{"compound": "free-standing (001) slab of antipolar orthorhombic (Pbca) Hf0.5Zr0.5O2 with 6 cation layers", "system": "indexed on a 10.0 × 5.2 × 5.1 Å cell, Hf and Zr in alternate planes, bare, doped with 1 Si for Hf per 53 Å² cell, dopants in the second cation layer", "method": "PBEsol on r2SCAN+rVV10 geometries", "remark": "not checked against measurements", "solution energy (taking up α-cristobalite and giving off monoclinic HfO2) [eV per Si]": 0.608, "change on doping in the vacuum-level step (face near the dopants minus far face) [eV]": 0.91}
{"compound": "6-cation-layer (0001) free-standing slab of La2O3 in the hexagonal P-3m1 phase", "system": "indexed on a 3.9 × 3.9 × 6.1 Å cell, 2×2 cell, bare, doped with 1 Si for La and 1 N for O per 53 Å² cell, dopants in the middle layers", "method": "one-shot HSE06 on r2SCAN+rVV10 orbitals and geometries", "remark": "not checked against measurements", "solution energy (taking up α-cristobalite and NH3 and giving off hexagonal La2O3 and H2O) [eV per Si]": 3.221}